DFT results

Formula, Case, Method, Remark, "avg. reaction energy, zero to current coverage [eV]"
"Ge(100)-(2×1), with one H on each dimer atom, after adsorbing 0.8 HF per nm²", "reaction HF(g) → HF(surface, split or whole), 1.28 nm² cell", RPBE//r²SCAN+rVV10, "r2SCAN+rVV10 missed its lab check on metals; a rebuilt layer, which a real surface needn't reach", -0.02
"GaN(10-10) with one OH on each top Ga and one H on each top N, after 4.1 OH per nm² are replaced by Cl", "reaction OH(surface) + 1/2 Cl2(g) → Cl(surface) + 1/2 O2(g) + 1/2 H2(g), surface area of 0.99 nm² per cell", RPBE//r²SCAN+rVV10, not checked against measurements, 1.06